Calculated properties

HSE06-D3(BJ)//r2SCAN+rVV10 run on amorphous MoO3 with 4.1 OH/nm² (model of the native oxide on Mo), reaction Mo(PhEt)2 → C16H19Mo* + H* (by C-H scission; Mo(PhEt)2 = bis(ethylbenzene)molybdenum), 1.46 nm² supercell (remark: r2SCAN+rVV10 missed its lab check on barriers; a higher saddle may lie on the way; a lower path may exist; one patch of a glass that a learned potential made) finished: ETS − EIS, with the adsorbed state as initial state (IS) = 2.32 eV, ETS relative to the separated reactants = -0.21 eV
r2SCAN+rVV10 run on clean NiAl (110) facet, reaction MoOCl4 → MoCl4* + O*, 0.92 nm² supercell (remark: this method missed its lab check on barriers; a higher saddle may lie on the way) finished: ETS − EIS, with the adsorbed state as initial state (IS) = 0.26 eV, ETS relative to the separated reactants = -2.97 eV
rev-vdW-DF2//r2SCAN+rVV10 run on (0001) surface of β-Si3N4 bearing 6.0 Si-H bonds and 6.0 NH groups per square nanometer, reaction Si-H* + Ru(dmbd)(CO)3 → Si-Ru(CO)3(dmbd·H)* (Ru(dmbd)(CO)3 = tricarbonyl(2,3-dimethylbutadiene)ruthenium), 1.50 nm² supercell (remark: r2SCAN+rVV10 missed its lab check on barriers) finished: ETS − EIS, with the adsorbed state as initial state (IS) = 2.00 eV, ETS relative to the separated reactants = 1.46 eV
rev-vdW-DF2//r2SCAN+rVV10 run on OH-terminated amorphous HfO2 (6.7 OH nm⁻²), reaction O-H* + Mo(NtBu)2(NMe2)2 → O-Mo(NtBu)2(NMe2)* + HNMe2 (Mo(NtBu)2(NMe2)2 = bis(tert-butylimido)bis(dimethylamido)molybdenum), 2.39 nm² supercell (remark: r2SCAN+rVV10 missed its lab check on barriers; one patch of a glass that a learned potential made) finished: ETS − EIS, with the adsorbed state as initial state (IS) = 0.19 eV, ETS relative to the separated reactants = -1.04 eV
optB88-vdW//r2SCAN+rVV10 run on bare cobalt(0001), reaction Mo(PhEt)2 → C16H19Mo* + H* (by C-H scission; Mo(PhEt)2 = bis(ethylbenzene)molybdenum), 1.47 nm² supercell (remark: r2SCAN+rVV10 missed its lab check on barriers; a higher saddle may lie on the way; a lower path may exist; the adsorbed molecule has a nearly broken bond) finished: ETS − EIS, with the adsorbed state as initial state (IS) = 0.62 eV
rev-vdW-DF2//r2SCAN+rVV10 run on bare copper(110), reaction Ru(tmm)(CO)3 → Ru(CO)3* + tmm* (Ru(tmm)(CO)3 = tricarbonyl(trimethylenemethane)ruthenium), 1.08 nm² supercell (remark: r2SCAN+rVV10 missed its lab check on barriers; a higher saddle may lie on the way; crowded by its periodic images; the adsorbed molecule has a nearly broken bond) finished: ETS − EIS, with the adsorbed state as initial state (IS) = 0.35 eV
rev-vdW-DF2//r2SCAN+rVV10 run on native cobalt oxide, modelled as wurtzite CoO(0001) with 5.7 bridging OH/nm², reaction O-H* + Mo(cht)(CO)3 → O-Mo(CO)3(cht·H)* (Mo(cht)(CO)3 = tricarbonyl(cycloheptatriene)molybdenum), 1.40 nm² supercell (remark: r2SCAN+rVV10 missed its lab check on barriers; includes a rearrangement of the surface; the adsorbed molecule has a nearly broken bond; this method nearly closes the oxide's gap) finished: ETS − EIS, with the adsorbed state as initial state (IS) = 1.22 eV
optB88-vdW//r2SCAN+rVV10 run on bare ruthenium(0001), reaction TiBr4 → TiBr4* (between the inhibitors) at a full inhibitor layer of butanethiol (bound by BuSH → C4H9S* + ½ H2; 5.7 per nm²), less one molecule per cell,, 1.57 nm² supercell (remark: not checked against measurements; the adsorbed precursor is ionized, so this holds only at about one per cell; the inhibitors move aside, over an unknown barrier; the top may be a constrained point on the way into the layer) finished: ETS − EIS, with the adsorbed state as initial state (IS) = 1.25 eV
r2SCAN+rVV10 run on Si0.5Ge0.5(100)-(2×1), with one H on each dimer atom, reaction Si-H* + Hf(NMe2)4 → Si-NMe2* + HfH(NMe2)3 (Hf(NMe2)4 = tetrakis(dimethylamido)hafnium), 1.22 nm² cell (remark: this method missed its lab check on barriers; an approximate top, which may be no true saddle; one random arrangement of the alloy) finished: ETS − EIS, with the adsorbed state as initial state (IS) = 0.73 eV, ETS relative to the separated reactants = 0.04 eV
rev-vdW-DF2//r2SCAN+rVV10 run on product state of O-H* + MoCp2H2 → O-MoH(C5H5)2* + H2 on a-TiO2 at 4.1 OH nm⁻², reaction MoH(C5H5)2* + H2 → MoH2(C5H5)2* + H* (with that H on an atom that held the fragment, and then MoC10H12 leaves to the gas), 1.46 nm² supercell (remark: not checked against measurements; an approximate top, which may be no true saddle; one patch of a glass that a learned potential made) finished: ETS − EIS, with the adsorbed state as initial state (IS) = 0.67 eV, ETS relative to the separated reactants = 0.57 eV
ωB97M-V//r2SCAN+rVV10 run on OH-terminated amorphous SiO2 (4.1 OH nm⁻²), reaction O-H* + Ni(dmap)2 → O-Ni(dmap)* + Hdmap (Ni(dmap)2 = bis(1-dimethylamino-2-propoxo)nickel), 1.45 nm² supercell (remark: r2SCAN+rVV10 missed its lab check on barriers; a spin crossing wasn't calculated; a structure isn't fully relaxed; an unconfirmed saddle; its electronic state is in doubt; one patch of a glass that a learned potential made; the path was followed in a higher electronic state; the slab has a lower form) finished: ETS − EIS, with the adsorbed state as initial state (IS) = 0.33 eV, ETS relative to the separated reactants = -1.63 eV
r2SCAN+rVV10 run on (110)-oriented Mo with a (2×1) superstructure of O in threefold hollows (one O per two surface Mo atoms), reaction MoO2Cl2 → MoOCl2* + O*, 1.12 nm² supercell (remark: this method missed its lab check on barriers; a bond of the adsorbed molecule is much longer than in the gas; a higher saddle may lie on the way) finished: ETS − EIS, with the adsorbed state as initial state (IS) = 0.35 eV
ωB97M-V//r2SCAN+rVV10 run on Si(100)-(2×1), with one NH2 and one H on each dimer, and every NH2 on the same side of the row, reaction N-H* + Hf(MeCp)2Me(OMe) → N-Hf(MeCp)2(OMe)* + CH4 (Hf(MeCp)2Me(OMe) = methoxo(methyl)bis(methylcyclopentadienyl)hafnium), 1.18 nm² cell (remark: r2SCAN+rVV10 missed its lab check on barriers; crowded by its periodic images) finished: ETS − EIS, with the adsorbed state as initial state (IS) = 1.22 eV
RPBE//r2SCAN+rVV10 run on clean TiC (100) facet, reaction HfCp(NMe2)3 → Hf(NMe2)3* + C5H5* (HfCp(NMe2)3 = (cyclopentadienyl)tris(dimethylamido)hafnium), 1.21 nm² supercell (remark: r2SCAN+rVV10 missed its lab check on barriers; a higher saddle may lie on the way; a structure isn't fully relaxed; the saddle covers only part of the step) finished: ETS − EIS, with the adsorbed state as initial state (IS) = 0.67 eV, ETS relative to the separated reactants = 2.45 eV
RPBE//r2SCAN+rVV10 run on bare cubic TaN(100), distorted, reaction MoO2Br2 → MoOBr2* + O*, 1.54 nm² supercell (remark: r2SCAN+rVV10 missed its lab check on barriers; a higher saddle may lie on the way; its electronic state is in doubt; other bonds change too; the ideal slab's distortion is peculiar to this cell; the saddle may be that of another motion) finished: ETS − EIS, with the adsorbed state as initial state (IS) = 1.00 eV, ETS relative to the separated reactants = -2.98 eV
r2SCAN+rVV10 run on clean TiN (100) facet, reaction Ru(EtCp)(NC4H4) → C11H12NRu* + H* (by C-H scission, on the surface's metal atoms; Ru(EtCp)(NC4H4) = (ethylcyclopentadienyl)(pyrrolyl)ruthenium) at a full inhibitor layer of bis(dimethylamino)dimethylsilane (bound by SiMe2(NMe2)2 → SiC4H12N* + C2H6N*; 1.1 per nm²), 1.78 nm² supercell (remark: not checked against measurements; an unconfirmed saddle; its electronic state is in doubt) finished: ETS − EIS, with the adsorbed state as initial state (IS) = 1.75 eV
HSE06-D3(BJ)//r2SCAN+rVV10 run on 4H-SiC(0001), with one H on each top Si atom, reaction Ru(dmbd)(CO)3 → Ru(dmbd)(CO)2* + CO (Ru(dmbd)(CO)3 = tricarbonyl(2,3-dimethylbutadiene)ruthenium), 0.98 nm² cell (remark: r2SCAN+rVV10 missed its lab check on barriers; on the hexagonally stacked one of this polytype's two terraces) finished: ETS − EIS, with the adsorbed state as initial state (IS) = 1.67 eV, ETS relative to the separated reactants = 1.09 eV
RPBE//r2SCAN+rVV10 run on bare C54-phase TiSi2(001), reaction Ru(C6H6)(chd) → Ru(C6H6)* + chd* (Ru(C6H6)(chd) = (benzene)(1,3-cyclohexadiene)ruthenium), 1.57 nm² supercell (remark: r2SCAN+rVV10 missed its lab check on barriers; from a constrained structure, not a true saddle; the adsorbed molecule has a nearly broken bond; the slab has a lower form) finished: ETS − EIS, with the adsorbed state as initial state (IS) = 0.37 eV
rev-vdW-DF2//r2SCAN+rVV10 run on monoclinic ZrO2(-111), hydroxylated (4.5 bridging OH per nm²), reaction O-H* + MoO2(acac)2 → O-MoO(OH)(acac)2* (MoO2(acac)2 = bis(acetylacetonato)dioxomolybdenum), 1.33 nm² supercell (remark: r2SCAN+rVV10 missed its lab check on barriers; crowded by its periodic images; includes a rearrangement of the surface) finished: ETS − EIS, with the adsorbed state as initial state (IS) = 1.30 eV
ωB97M-V//r2SCAN+rVV10 run on OH-terminated amorphous Al2O3 (7.2 OH nm⁻²), reaction C6H15Si* + H2 → C6H16Si + H* at a full inhibitor layer of butyl(dimethylamino)dimethylsilane (bound by SiMe2(nBu)(NMe2) + H* → SiC6H15* + C2H7N; 2.7 per nm²), 1.11 nm² supercell (remark: r2SCAN+rVV10 missed its lab check on layers' densities and losses; one patch of a glass that a learned potential made; the slab has a lower form) finished: ETS − EIS, with the adsorbed state as initial state (IS) = 2.48 eV, ETS relative to the separated reactants = 2.34 eV, reaction energy from the separated reactants to the adsorbed products = 1.02 eV, net reaction energy with reactants and products at infinite separation = 1.79 eV, energy required to desorb the gaseous product = 0.77 eV
HSE06-D3(BJ)//r2SCAN+rVV10 run on hydroxylated wurtzite ZnO(0001), with 5.6 bridging OH per nm², reaction Hf(NEtMe)4 → Hf(NEtMe)3* + NEtMe* (with further changes of bonds; Hf(NEtMe)4 = tetrakis(ethylmethylamido)hafnium), 1.08 nm² cell (remark: r2SCAN+rVV10 missed its lab check on barriers; crowded by its periodic images; includes a rearrangement of the surface; the polar slab has an unscreened field) finished: ETS − EIS, with the adsorbed state as initial state (IS) = 0.63 eV
rev-vdW-DF2//r2SCAN+rVV10 run on bare tungsten(110), reaction WF6 → WF5* + F* at a full inhibitor layer of acetylacetone (enol) (bound by Hacac → C5H7O2* + ½ H2; 2.7 per nm²), 1.48 nm² supercell (remark: not checked against measurements; the adsorbed precursor is ionized, so this holds only at about one per cell; the inhibitors move aside, over an unknown barrier; the top may be a constrained point on the way into the layer) finished: ETS − EIS, with the adsorbed state as initial state (IS) = 1.68 eV
RPBE//r2SCAN+rVV10 run on OH-terminated disordered RuO2 layer on Ru(0001) at 3.8 OH/nm², modelling native ruthenium oxide, reaction O-H* + MoO2Br2 → O-MoOBr2(OH)*, 1.57 nm² supercell (remark: r2SCAN+rVV10 missed its lab check on barriers; a structure isn't fully relaxed; includes a change of the surface's moments; its electronic state is in doubt; one patch of a glass that a learned potential made; other bonds change too; the adsorbed molecule has a nearly broken bond) finished: ETS − EIS, with the adsorbed state as initial state (IS) = 1.47 eV
optB88-vdW//r2SCAN+rVV10 run on GaN(0001) with 3/4 ML OH and 1/4 ML H2O on the top-layer Ga atoms, reaction O-H* + MoO2Cl2 → O-MoOCl2(OH)*, 1.05 nm² supercell (remark: r2SCAN+rVV10 missed its lab check on barriers; includes a rearrangement of the surface; other bonds change too; the polar slab has an unscreened field; the slab has a lower form) finished: ETS − EIS, with the adsorbed state as initial state (IS) = 0.67 eV